GGA-PBEsol run on TiTaSn, (001)-oriented film, thickness ≈ 7 Å, Al substituted for the outermost Sn finished: average nearest-neighbor distance = 2.794 Å, thickness t measured between outermost atomic centres = 4.205 Å, separation between a replacement atom and the closest atom in the rest of the thin film = 2.794 Å
GGA-PBEsol run on WCrFeAl in #216, (1 1 0)-oriented surface, thickness t = 4.1 Å finished: average nearest-neighbor distance = 2.415 Å, height difference between the highest and lowest nuclei in the film = 2.503 Å, shortest interatomic contact = 2.357 Å
r²SCAN run on MoCu in #123, (1 0 1)-oriented surface, thickness t = 8.7 Å finished: average nearest-neighbor distance = 2.493 Å, height difference between the highest and lowest nuclei in the film = 6.516 Å, shortest interatomic contact = 2.428 Å
r²SCAN run on Ta2VC2 in #166, (11-20)-oriented surface, thickness t = 7.7 Å finished: average nearest-neighbor distance = 2.047 Å, height difference between the highest and lowest nuclei in the film = 6.137 Å, shortest interatomic contact = 1.943 Å
r²SCAN run on LaYBi in #129, (1 0 0)-oriented surface, thickness t = 4.6 Å finished: average nearest-neighbor distance = 3.256 Å, height difference between the highest and lowest nuclei in the film = 2.488 Å, shortest interatomic contact = 3.235 Å
GGA-PBEsol run on LaRhGe, (11-20)-oriented film, slab thickness of about 8 Å, indexed in the ordered cell, Ge atoms nearest the surface replaced with Si finished: average nearest-neighbor distance = 2.536 Å, thickness t measured between outermost atomic centres = 6.572 Å, separation between a replacement atom and the closest atom in the rest of the thin film = 2.303 Å
r²SCAN run on Rb2NaZrOF5 in #107, (1 0 0)-oriented surface, thickness t = 9.2 Å finished: average nearest-neighbor distance = 2.226 Å, height difference between the highest and lowest nuclei in the film = 8.747 Å, shortest interatomic contact = 1.860 Å
r2SCAN+D3(BJ) run on HfTa2SnSe8 in #10, ultrathin sheet, layer count 1 finished: average nearest-neighbor distance = 2.593 Å, thickness t measured between outermost atomic centres = 3.238 Å, lattice constant a = 3.656 Å, b-axis lattice constant = 13.24 Å
HSE run on YAlN2 in #33, (0 1 0)-oriented surface, thickness t = 10.5 Å finished: average nearest-neighbor distance = 1.940 Å, height difference between the highest and lowest nuclei in the film = 8.987 Å, shortest interatomic contact = 1.799 Å
r²SCAN run on Zr8NO2 in P-3m1, (10-10) surface, 11.7 Å film finished: average nearest-neighbor distance = 2.115 Å, height difference between the highest and lowest nuclei in the film = 9.970 Å, shortest interatomic contact = 2.080 Å
r²SCAN run on LaY4Au5 in #123, (1 1 0)-oriented surface, thickness t = 10.0 Å finished: average nearest-neighbor distance = 2.970 Å, height difference between the highest and lowest nuclei in the film = 7.960 Å, shortest interatomic contact = 2.910 Å
r²SCAN run on Ti2AgCu3 in P3m1, (11-20) surface, 5.4 Å film finished: average nearest-neighbor distance = 2.503 Å, height difference between the highest and lowest nuclei in the film = 4.368 Å, shortest interatomic contact = 2.314 Å
r²SCAN run on IrSi in P21/c, (100) surface, 4.2 Å film finished: average nearest-neighbor distance = 2.358 Å, height difference between the highest and lowest nuclei in the film = 2.289 Å, shortest interatomic contact = 2.358 Å
r²SCAN run on La2Ir in #164, (10-10)-oriented surface, thickness t = 14.6 Å finished: average nearest-neighbor distance = 2.807 Å, height difference between the highest and lowest nuclei in the film = 12.80 Å, shortest interatomic contact = 2.720 Å
r²SCAN run on Ag3BrI2 in #44, (1 0 0)-oriented surface, thickness t = 11.3 Å finished: average nearest-neighbor distance = 2.727 Å, height difference between the highest and lowest nuclei in the film = 9.660 Å, shortest interatomic contact = 2.635 Å
HSE06+D3 run on Sn2GeS2Se4 in #12, ultrathin sheet, layer count 1 finished: average nearest-neighbor distance = 2.565 Å, thickness t measured between outermost atomic centres = 3.078 Å, lattice constant a = 3.682 Å, b-axis lattice constant = 19.15 Å
r²SCAN run on Ta2BP in #194, (11-20)-oriented surface, thickness t = 5.0 Å finished: average nearest-neighbor distance = 2.264 Å, height difference between the highest and lowest nuclei in the film = 3.639 Å, shortest interatomic contact = 2.147 Å
HSE run on ScGeTaO6 in #102, (1 0 0)-oriented surface, thickness t = 7.0 Å finished: average nearest-neighbor distance = 1.866 Å, height difference between the highest and lowest nuclei in the film = 6.769 Å, shortest interatomic contact = 1.752 Å
r²SCAN run on Ti2Te3 in #12, (1 0 0)-oriented surface, thickness t = 12.0 Å finished: average nearest-neighbor distance = 2.740 Å, height difference between the highest and lowest nuclei in the film = 9.977 Å, shortest interatomic contact = 2.640 Å
HSE run on wurtzite CdO in P63mc, (11-20) surface, 14.5 Å film finished: average nearest-neighbor distance = 2.158 Å, height difference between the highest and lowest nuclei in the film = 12.71 Å, shortest interatomic contact = 2.092 Å
HSE06+D3 run on HfSn2Se6 in #162, ultrathin sheet, layer count 1 finished: average nearest-neighbor distance = 2.694 Å, thickness t measured between outermost atomic centres = 3.129 Å, lattice constant a = 6.590 Å
HSE run on MgZrO3 in #148, (11-20)-oriented surface, thickness t = 8.0 Å finished: average nearest-neighbor distance = 2.002 Å, height difference between the highest and lowest nuclei in the film = 7.176 Å, shortest interatomic contact = 1.871 Å
r2SCAN+rVV10 run on Ge2Si3C5 in Imm2, sheet, 1 layer finished: average nearest-neighbor distance = 1.868 Å, thickness t measured between outermost atomic centres = 10.66 Å, lattice constant a = 2.901 Å, b-axis lattice constant = 2.955 Å
r²SCAN run on LaScNi2Ga2 in #164, (10-10)-oriented surface, thickness t = 11.0 Å finished: average nearest-neighbor distance = 2.568 Å, height difference between the highest and lowest nuclei in the film = 9.869 Å, shortest interatomic contact = 2.324 Å
GGA-PBEsol run on Hf3MoRu2, (110) film, about 11 Å thick, with Co for the outermost Ru finished: average nearest-neighbor distance = 2.683 Å, thickness t measured between outermost atomic centres = 9.035 Å, separation between a replacement atom and the closest atom in the rest of the thin film = 2.543 Å
r²SCAN run on Ba2FeBiO6 in #225, (1 1 0)-oriented surface, thickness t = 11.7 Å (remark: not the ground state) finished: average nearest-neighbor distance = 2.061 Å, height difference between the highest and lowest nuclei in the film = 11.08 Å, shortest interatomic contact = 1.678 Å
GGA-PBEsol run on Fe3N2 in #62, (1 0 0)-oriented surface, thickness t = 11.4 Å (remark: doubtful) finished: average nearest-neighbor distance = 1.870 Å, height difference between the highest and lowest nuclei in the film = 11.57 Å, shortest interatomic contact = 1.763 Å
GGA-PBEsol run on MnFeSn4 in #97, (1 0 0)-oriented surface, thickness t = 12.9 Å finished: average nearest-neighbor distance = 2.633 Å, height difference between the highest and lowest nuclei in the film = 12.04 Å, shortest interatomic contact = 2.548 Å
r²SCAN run on V5Al3 in #139, (1 0 0)-oriented surface, thickness t = 5.5 Å finished: average nearest-neighbor distance = 2.551 Å, height difference between the highest and lowest nuclei in the film = 3.906 Å, shortest interatomic contact = 2.454 Å
GGA-PBEsol run on SrLaAgSe3 in #11, (1 0 0)-oriented surface, thickness t = 15.3 Å finished: average nearest-neighbor distance = 2.790 Å, height difference between the highest and lowest nuclei in the film = 14.62 Å, shortest interatomic contact = 2.615 Å
r²SCAN run on BaLaTe2 in R-3m, (11-20) surface, 9.3 Å film finished: average nearest-neighbor distance = 3.234 Å, height difference between the highest and lowest nuclei in the film = 7.284 Å, shortest interatomic contact = 3.109 Å
HSE06+D3 run on RhClI2 in #12, ultrathin sheet, layer count 1 finished: average nearest-neighbor distance = 2.502 Å, thickness t measured between outermost atomic centres = 2.989 Å, lattice constant a = 6.678 Å, b-axis lattice constant = 11.11 Å